First-principles data

crystal & system & functional & remark & initial-state O 1s core-level shift (CLS) from the mean O binding energy in the defect-free film [eV] & ΔE_B(O 1s, initial state) with respect to the same site in the defect-free cell [eV] \\
\hline
amorphous InGaZnO4 (cooled at 3 K/ps) & O atom (bonded to 1 In, 1 Ga and 1 Zn; 2.55 Å from the defect) at an O vacancy (charge +2; the missing O was bonded to 2 In, 1 Ga and 1 Zn; nearest metals Zn at 2.0 Å, In at 2.4 Å, Ga at 2.6 Å, In at 2.8 Å and Zn at 3.2 Å) & r²SCAN & not checked against measurements; a learned potential made the glass; without the cell's charged background, about 0.2 eV higher per unit of positive charge; with the core hole its sign may differ & 0.44 & 0.40 \\